Simulation summary

Compound & Space group & Case & Method & Result \\
\hline
orthorhombic Co2FeMnNi & Fmm2, #42 & (001) plane strained biaxially by +2.4% & PBEsol & total magnetic moment per atom 1.52 μB per atom \\
InGaAsSb & P4/mmm & - & PET-MAD-S 1.6 (machine-learned potential) & GH 23.78 GPa; isotropic Young's modulus in the Voigt–Reuss–Hill (VRH) scheme 62.94 GPa; single-crystal elastic constant C11 97.81 GPa; single-crystal elastic constant C12 64.05 GPa; single-crystal elastic constant C13 21.25 GPa; single-crystal elastic constant C33 125.7 GPa \\